DFT results

At the BEEF-vdW on rev-vdW-DF2 geometries level, an ordered monolayer of the phosphonic acid C8H19O3P (R-PO(OH)2 → RPO3* + H2, R = octyl) on clean Ag(111) (packing density 3.97 molecules/nm², 2 per supercell) (remark: this kind of calculation missed its lab check; such changes were mostly too negative) shows a change in work function on coating of 0.79 eV. At the BEEF-vdW on rev-vdW-DF2 geometries level, an ordered monolayer of the amine C8H19N (R-NH2 → RNH2*, R = octyl) on unfunctionalized MgO(100) (packing density 3.25 molecules/nm², 2 per supercell) (remark: this kind of calculation missed its lab check; such changes were mostly too negative) shows a change in work function on coating (the step in the vacuum level, with no band bending) of -1.32 eV. At the optB88-vdW on rev-vdW-DF2 geometries level, an ordered monolayer of the amine C6H7N (R-NH2 → RNH2*, R = phenyl) on clean Rh(111) (packing density 4.02 molecules/nm², 2 per supercell) (remark: this kind of calculation missed its lab check; such changes were mostly too negative; noisy by about 0.05 eV) shows a change in work function on coating of -2.43 eV. According to rev-vdW-DF2, an ordered monolayer of the thiol C6H6S (R-SH → RS* + ½ H2, R = phenyl) on clean Al(111) (packing density 4.84 molecules/nm², 2 per supercell) (remark: this kind of calculation missed its lab check; such changes were mostly too negative; a thicker slab binds a little more weakly) has a change in work function on coating of -0.81 eV. According to BEEF-vdW on rev-vdW-DF2 geometries, an ordered monolayer of the phosphonic acid C6H7O3P (R-PO(OH)2 → RPO3* + H2, R = phenyl) on clean Ir(111) (packing density 5.24 molecules/nm², 2 per supercell) (remark: this kind of calculation missed its lab check; such changes were mostly too negative) has a change in work function on coating of -1.98 eV. According to BEEF-vdW on rev-vdW-DF2 geometries, an ordered monolayer of the carboxylic acid C19H38O2 (R-COOH → RCOO* + H*, R = octadecyl, H* on a surface anion) on bare monoclinic ZrO2(001) (2.48 molecules per nm², 2 per cell) (remark: this kind of calculation missed its lab check; such changes were mostly too negative; the surface may rebuild to a lower form; includes a rearrangement of the surface) has a change in work function on coating (the step in the vacuum level, with no band bending) of -1.19 eV. At the r2SCAN+rVV10 on rev-vdW-DF2 geometries level, an ordered monolayer of the carboxylic acid C11H5F17O2 (R-COOH → RCOO* + ½ H2, R = 1H,1H,2H,2H-perfluorodecyl) on clean Pd(111) (packing density 3.81 molecules/nm², 1 per supercell) (remark: this kind of calculation missed its lab check; r2SCAN+rVV10's magnetism here may be an artefact; such changes were mostly too negative) shows a change in work function on coating of 0.90 eV. According to BEEF-vdW on rev-vdW-DF2 geometries, an ordered monolayer of the carboxylic acid C13H23F3O2 (R-COOH → RCOO* + H*, R = 12,12,12-trifluorododecyl, H* on a surface anion) on unfunctionalized GaN(10-10) (packing density 3.04 molecules/nm², 1 per supercell) (remark: this kind of calculation missed its lab check; such changes were mostly too negative) has a change in work function on coating (the step in the vacuum level, with no band bending) of -0.69 eV. At the BEEF-vdW on rev-vdW-DF2 geometries level, an ordered monolayer of the amine C12H27N (R-NH2 → RNH2*, R = dodecyl) on bare tetragonal SrTiO3(001), TiO2-ended (packing density 4.95 molecules/nm², 3 per supercell) (remark: this kind of calculation missed its lab check; such changes were mostly too negative) shows a change in work function on coating (the step in the vacuum level, with no band bending) of -2.88 eV. At the optB88-vdW on rev-vdW-DF2 geometries level, an ordered monolayer of the carboxylic acid C3H6O2 (R-COOH → RCOO* + H*, R = ethyl, H* on a surface anion) on adsorbate-free rutile-type SnO2(110) (packing density 2.33 molecules/nm², 1 per supercell) (remark: this kind of calculation missed its lab check; sensitive to the slab's thickness; such changes were mostly too negative) shows a change in work function on coating (the step in the vacuum level, with no band bending) of -2.16 eV. According to optB88-vdW on rev-vdW-DF2 geometries, an ordered monolayer of the phosphonic acid C6H6F9O3P (R-PO(OH)2 → RPO3H* + ½ H2, R = 1H,1H,2H,2H-perfluorohexyl) on clean Cu(100) (packing density 2.63 molecules/nm², 1 per supercell) (remark: this kind of calculation missed its lab check; such changes were mostly too negative; noisy by about 0.05 eV) has a change in work function on coating of -0.64 eV. At the rev-vdW-DF2 level, an ordered monolayer of the phosphonic acid C10H6F17O3P (R-PO(OH)2 → RPO3* + H2, R = 1H,1H,2H,2H-perfluorodecyl) on bare Pt(111) (3 molecules per nm², 1 per cell) (remark: this kind of calculation missed its lab check; such changes were mostly too negative) shows a change in work function on coating of 0.57 eV. At the BEEF-vdW on rev-vdW-DF2 geometries level, an ordered monolayer of the carboxylic acid C5H10O2 (R-COOH → RCOO* + H*, R = butyl, H* on a surface anion) on adsorbate-free β-phase Ga2O3(010) (packing density 4.37 molecules/nm², 3 per supercell) (remark: this kind of calculation missed its lab check; such changes were mostly too negative) shows a change in work function on coating (the step in the vacuum level, with no band bending) of -1.59 eV.